| compound | symmetry | case | theory | total barium spin population [electrons] | total hafnium spin population [electrons] | total oxygen spin population [electrons] | total titanium spin population [electrons] |
|---|---|---|---|---|---|---|---|
| monoclinic HfO2 | P21/c | Ba on Hf's site next to Ti on Hf's site, charge -3, spin 1/2, about C1 symmetry | r2SCAN on HSE06 geometries | 0.00 | 0.03 | 0.09 | 0.88 |